Computed values

DFT-r2SCAN predicts that AlAs (F-43m) with Sn on 3.12% of the Al sites (6.8×10²⁰ cm⁻³) (periodic array of neutral dopants, at the undoped r2SCAN lattice, site symmetry -43m) (remark: not checked against measurements) has a mean nearest-neighbour distance of tin of 2.626 Å, a deviation of the tin position from the ideal site of 0.00 Å and a mean undoped-host bond length at the substitution site of 2.459 Å.